Compound; Theory; Remark; Result
Fm-3m Rh(111)/R3m MoS2(0001) stack; r²SCAN+rVV10 with HSE06 band edges; this method failed a lab check: a barrier's change between two metals on one substrate; "Schottky barrier to the conduction band 0.644 eV; Schottky barrier to the valence band 0.767 eV"
P63/mmc Mg(0001)/R-3c LaAlO3(0001) stack; r²SCAN+rVV10 with HSE06 band edges; this method failed a lab check: a barrier's change between two metals on one substrate; "Schottky barrier to the conduction band 0.379 eV; Schottky barrier to the valence band 4.86 eV"
P-6m2 MoP(10-10)/Pa-3 MgSe2(100) stack; r²SCAN+rVV10 with HSE06 band edges; this method failed a lab check: a barrier's change between two metals on one substrate; "Schottky barrier to the conduction band 1.33 eV; Schottky barrier to the valence band 1.33 eV"
SiGe(001)/Sc3Si5 interface; r²SCAN with HSE06 band edges; -; "Schottky barrier to the conduction band 0.308 eV; Schottky barrier to the valence band 0.726 eV"
C2/m CuAl(11-2)/Fm-3m RbI(110) stack, coincidence cell 3; r²SCAN+rVV10 with HSE06 band edges; this method failed a lab check: a barrier's change between two metals on one substrate; "Schottky barrier to the conduction band 1.74 eV; Schottky barrier to the valence band 2.87 eV"
Fm-3m TiN(100)/Pm-3m KZnF3(100) stack; r²SCAN+rVV10 with HSE06 band edges; this method failed a lab check: a barrier's change between two metals on one substrate; "Schottky barrier to the conduction band 0.564 eV; Schottky barrier to the valence band 5.81 eV"
InP(001)/Pt2Si interface; r²SCAN with HSE06 band edges; "this method failed a lab check: a barrier's change between two contacts on one III–V crystal; this method failed a lab check: a barrier's change between two nitrides or other such compounds on Si or Ge"; "Schottky barrier to the conduction band 0.453 eV; Schottky barrier to the valence band 0.883 eV"
Pb(111) on SrHfO3(001) (orthorhombic perovskite structure); r²SCAN+rVV10 with HSE06 band edges; -; Schottky barrier to the conduction band 1.93 eV
Fm-3m Ag(111)/Fm-3m K2O(111) stack; r²SCAN+rVV10 with HSE06 band edges; this method failed a lab check: a barrier's change between two metals on one substrate; "Schottky barrier to the conduction band 2.55 eV; Schottky barrier to the valence band 0.666 eV"
AlGaSb2(110)/Lu interface; r²SCAN with HSE06 band edges; "this method failed a lab check: a barrier's change between two contacts on one III–V crystal; this method failed a lab check: a barrier's change between two nitrides or other such compounds on Si or Ge"; "Schottky barrier to the conduction band 0.258 eV; Schottky barrier to the valence band 0.590 eV"
Fm-3m Ag(110)/Pnma La2TiO5(001) stack, coincidence cell 2; r²SCAN+rVV10 with HSE06 band edges; this method failed a lab check: a barrier's change between two metals on one substrate; "Schottky barrier to the conduction band 1.49 eV; Schottky barrier to the valence band 3.61 eV"
P63/mmc PtSn(10-10) on Pnma LaScO3(100); r²SCAN+rVV10 with HSE06 band edges; this method failed a lab check: a barrier's change between two metals on one substrate; "Schottky barrier to the conduction band 1.85 eV; Schottky barrier to the valence band 3.98 eV"
Na on BeTe(001); r²SCAN with HSE06 band edges; "this method failed a lab check: a barrier's change between two contacts on one III–V crystal; this method failed a lab check: a barrier's change between two nitrides or other such compounds on Si or Ge"; "Schottky barrier to the conduction band 1.14 eV; Schottky barrier to the valence band 1.27 eV"
P63/mmc Mo2GaC(10-10)/P42/mnm MgF2(110) stack; r²SCAN+rVV10 with HSE06 band edges; this method failed a lab check: a barrier's change between two metals on one substrate; "Schottky barrier to the conduction band 2.06 eV; Schottky barrier to the valence band 7.57 eV"
Cmcm LaRh(001) on F-43m ErAuSn(110), fit 2; r²SCAN+rVV10 with HSE06 band edges; "this method failed a lab check: a barrier's change between two metals on one substrate; 4f levels left out"; "Schottky barrier to the conduction band 0.192 eV; Schottky barrier to the valence band -0.165 eV"
MoSe2 monolayer supported on W(110); r²SCAN+rVV10 with HSE06 band edges; this method failed a lab check: a barrier's change between two contacts, against spectra; "Schottky barrier to the conduction band 0.802 eV; Schottky barrier to the valence band 1.00 eV"
WSe2 monolayer supported on Pd(110); r²SCAN+rVV10 with HSE06 band edges; this method failed a lab check: a barrier's change between two contacts, against spectra; "Schottky barrier to the conduction band 1.06 eV; Schottky barrier to the valence band 0.687 eV"
Fm-3m Au(111) on Cmcm BaPdS2(010), fit 3; r²SCAN+rVV10 with HSE06 band edges; this method failed a lab check: a barrier's change between two metals on one substrate; "Schottky barrier to the conduction band 0.153 eV; Schottky barrier to the valence band 1.05 eV"
Pm-3m AuZn(110)/Ia-3 La2O3(110) stack; r²SCAN+rVV10 with HSE06 band edges; this method failed a lab check: a barrier's change between two metals on one substrate; "Schottky barrier to the conduction band 1.86 eV; Schottky barrier to the valence band 3.05 eV"
Pnma NiGe(001)/Pna21 CdP2(100) stack; r²SCAN+rVV10 with HSE06 band edges; this method failed a lab check: a barrier's change between two metals on one substrate; "Schottky barrier to the conduction band 0.951 eV; Schottky barrier to the valence band 1.17 eV"
WS2 monolayer supported on NbS2; r²SCAN+rVV10 with HSE06 band edges; this method failed a lab check: a barrier's change between two contacts, against spectra; "Schottky barrier to the conduction band 1.97 eV; Schottky barrier to the valence band 0.0948 eV"
Fm-3m Ag(110) on I-43m Li3NbO4(100), fit 3; r²SCAN+rVV10 with HSE06 band edges; this method failed a lab check: a barrier's change between two metals on one substrate; "Schottky barrier to the conduction band 1.47 eV; Schottky barrier to the valence band 4.01 eV"
Fm-3m NbN(100) on Pm-3m RbAu(110); r²SCAN+rVV10 with HSE06 band edges; this method failed a lab check: a barrier's change between two metals on one substrate; "Schottky barrier to the conduction band -0.101 eV; Schottky barrier to the valence band 0.281 eV"
monolayer GaTe on Tl(0001); r²SCAN+rVV10 with HSE06 band edges; this method failed a lab check: a barrier's change between two contacts, against spectra; "Schottky barrier to the conduction band 0.358 eV; Schottky barrier to the valence band 1.76 eV"
MoSi2N4 monolayer supported on Cu(111); r²SCAN+rVV10 with HSE06 band edges; this method failed a lab check: a barrier's change between two contacts, against spectra; "Schottky barrier to the conduction band 0.616 eV; Schottky barrier to the valence band 1.76 eV"
interface between CuZn(110) and Sc2O3(110) (bixbyite structure); r²SCAN+rVV10 with HSE06 band edges; -; Schottky barrier to the conduction band 2.13 eV
P63/mmc Mo2GaC(0001) on P42/nmc ZrO2(101), fit 2; r²SCAN+rVV10 with HSE06 band edges; this method failed a lab check: a barrier's change between two metals on one substrate; "Schottky barrier to the conduction band 1.90 eV; Schottky barrier to the valence band 3.79 eV"
Pnma Ni2Si(101)/P-3m1 SrZn2P2(0001) stack; r²SCAN+rVV10 with HSE06 band edges; this method failed a lab check: a barrier's change between two metals on one substrate; "Schottky barrier to the conduction band 0.669 eV; Schottky barrier to the valence band 0.776 eV"
Fm-3m Au(111) on P63/m Ba4Ta2O9(0001); r²SCAN+rVV10 with HSE06 band edges; this method failed a lab check: a barrier's change between two metals on one substrate; "Schottky barrier to the conduction band 4.77 eV; Schottky barrier to the valence band 0.834 eV"
interface between Ir(001) and Al2O3(11−20) (corundum structure); r²SCAN+rVV10 with HSE06 band edges; -; Schottky barrier to the conduction band 3.77 eV
P41212 Ti5Si4(001)/I4/mmm Ba2ZrO4(001) stack; r²SCAN+rVV10 with HSE06 band edges; this method failed a lab check: a barrier's change between two metals on one substrate; "Schottky barrier to the conduction band 0.274 eV; Schottky barrier to the valence band 4.34 eV"
I4/mmm TiAl3(001) on Cmc21 ZrGeTe4(010); r²SCAN+rVV10 with HSE06 band edges; this method failed a lab check: a barrier's change between two metals on one substrate; "Schottky barrier to the conduction band 0.216 eV; Schottky barrier to the valence band 0.422 eV"